{"formula": "tetragonal MgHgPb2P4", "sg": "I-4, #82", "xc": "r2SCAN", "ρ [g/cm³]": 5.933, "⟨d_NN⟩ [Å]": 2.565, "unit cell dimension a [Å]": 5.985, "cell length c [Å]": 11.93, "average Pb-site bond length (4 nearest neighbors) [Å]": 2.622}
{"formula": "trigonal Ce2AgAuSi2", "sg": "P3m1, #156", "case": "uniaxially strained by -1.5% along [1-100]", "xc": "PET-OMat-S (machine-learned potential)", "average volume per atom [Å^3/atom]": 22.1}
{"formula": "orthorhombic Lu4CO3", "sg": "Cmmm, #65", "case": "(001) in-plane biaxial strain of -4.5%", "xc": "r2SCAN", "average volume per atom [Å^3/atom]": 12.5}
{"formula": "monoclinic SrYAuS3", "sg": "C2/m, #12", "xc": "PBEsol", "remark": "doubtful", "frequency of the lowest Γ-point optical mode (negative values denote imaginary frequencies) [cm-1]": -99.90}
{"formula": "Te2SbAsCl2", "sg": "Cm", "case": "on the lattice of Te2BiAsCl2", "xc": "OFR2", "computed lowest direct band-gap energy E_dir [eV]": 0.761}
{"formula": "TaCo3Si5", "sg": "I-4m2", "xc": "PET-OMat-S (machine-learned potential)", "second-order elastic constant C44 [GPa]": 46.50, "Poisson's ratio (Hill)": 0.350, "polycrystalline P-wave velocity [km/s]": 6.131, "polycrystalline shear wave velocity [km/s]": 2.948, "Debye temperature (elastic) [K]": 412.7}
{"formula": "orthorhombic MnB4", "sg": "Pnnm, #58", "case": "(100) in-plane biaxial strain of +2%", "xc": "AM05", "total magnetic moment per atom [Bohr magnetons per atom]": 0.11}
{"formula": "α-KrF2", "case": "2 GPa", "xc": "HSE06+D3", "m_e* [m_e]": 0.99}